Calculated properties

HSE06 hybrid DFT gives V_O near the GeO$_2$/Ge(111) interface (2.3 Å into the amorphous GeO2 from interface 1, at a site bonded to 2 Ge) (remark: one site in one model; this method missed its lab check) a Fermi contact coupling of 73Ge at the atom carrying the most spin, charge state +1 of -328.9 MHz.